Within r²SCAN, La8Pt5Au (I-4) is found to have an average Bader charge of La of 1.39 e, an average Bader charge of Pt of -1.90 e and an average Bader charge of Au of -1.60 e. Cs2HfW3O12 (C2) was studied in r²SCAN, where its average Bader charge of Cs equals 0.92 e, its average Bader charge of Hf equals 2.76 e, its average Bader charge of W equals 3.14 e and its average Bader charge of O equals -1.17 e. CuCoMnO4 (C2221) was studied in r2SCAN+U, where its average Bader charge of Cu equals 1.23 e, its average Bader charge of Co equals 1.40 e, its average Bader charge of Mn equals 2.00 e and its average Bader charge of O equals -1.16 e. Within r2SCAN+rVV10, NaTl2U3Se8 (R3m) is found to have an average Bader charge of Na of 0.87 e, an average Bader charge of Tl of 0.57 e, an average Bader charge of U of 1.99 e and an average Bader charge of Se of -1.00 e. Within r²SCAN, ZrMoFe (Amm2) is found to have an average Bader charge of Zr of 1.33 e, an average Bader charge of Mo of -0.71 e and an average Bader charge of Fe of -0.61 e. Ta5Mo3 (P2/m) was studied in r²SCAN, where its average Bader charge of Ta equals 0.35 e and its average Bader charge of Mo equals -0.58 e. Within r²SCAN, Sc4CuC2 (Cmcm) is found to have an average Bader charge of Sc of 1.57 e, an average Bader charge of Cu of -1.76 e and an average Bader charge of C of -2.25 e. Within r2SCAN+U, CuRuF7 (Imma) is found to have an average Bader charge of Cu of 1.51 e, an average Bader charge of Ru of 2.54 e and an average Bader charge of F of -0.58 e. Within r²SCAN, Li3Pu3SnS8 (R-3m) is found to have an average Bader charge of Li of 0.91 e, an average Bader charge of Pu of 1.83 e, an average Bader charge of Sn of 1.65 e and an average Bader charge of S of -1.23 e. Within r2SCAN+rVV10, EuIn2As2 (P63/mmc) is found to have an average Bader charge of Eu of 1.35 e, an average Bader charge of In of 0.57 e and an average Bader charge of As of -1.24 e. Within r²SCAN, Y2Zn17 (P63/mmc) is found to have an average Bader charge of Y of 1.62 e and an average Bader charge of Zn of -0.19 e. Within r2SCAN+rVV10, RbSrSbCl6 (P312) is found to have an average Bader charge of Rb of 0.88 e, an average Bader charge of Sr of 1.63 e, an average Bader charge of Sb of 1.72 e and an average Bader charge of Cl of -0.70 e.